{"compound": "NiIrSr2O6", "space_group": "I4/m", "method": "DFT-PBEsol", "net magnetic moment [μB per atom]": 0.47}
{"compound": "AlTiRu", "space_group": "I4mm", "system": "+2.25% shear, axes [110] and [001]", "method": "DFT-HSE06", "net magnetic moment [μB per atom]": 0.33}
{"compound": "CrRh2", "space_group": "C2/m", "method": "DFT (LDA)", "net magnetic moment [μB per atom]": 0.00}
{"compound": "Mn3MgSe3Te", "space_group": "P3m1", "method": "DFT-HSE06", "remark": "not the ground state", "net magnetic moment [μB per atom]": 1.88}
{"compound": "BiCuMgK3O6", "space_group": "C2", "method": "DFT-HSE06", "net magnetic moment [μB per atom]": 0.08}
{"compound": "Fe7Mn", "space_group": "Fm-3m", "system": "with the lattice vectors of MnNi7", "method": "r2SCAN+rVV10", "net magnetic moment [μB per atom]": 2.73}
{"compound": "FeTa5", "space_group": "P4/mmm", "system": "+2.4% equibiaxial strain in (100), other strain components zero", "method": "mBEEF", "net magnetic moment [μB per atom]": 0.10}
{"compound": "Pb2Fe2OS2F2", "space_group": "I4/mmm", "system": "-3% biaxial strain in the (001) plane, other dimensions held", "method": "HISS", "net magnetic moment [μB per atom]": 0.89}
{"compound": "Ag2AuNi", "space_group": "R3m", "method": "DFT-PBEsol", "net magnetic moment [μB per atom]": 0.07}
{"compound": "CrAg5", "space_group": "Cmmm", "method": "DFT-PBEsol", "remark": "doubtful: it relaxed to a cell whose proportions differ from the given one's by over 8%", "net magnetic moment [μB per atom]": 0.00}
{"compound": "MnFe2Ni3", "space_group": "P4/mmm", "method": "DFT-r2SCAN", "net magnetic moment [μB per atom]": 2.03}
{"compound": "Ni8Co", "space_group": "I4/mmm", "method": "optB86b-vdW", "net magnetic moment [μB per atom]": 0.74}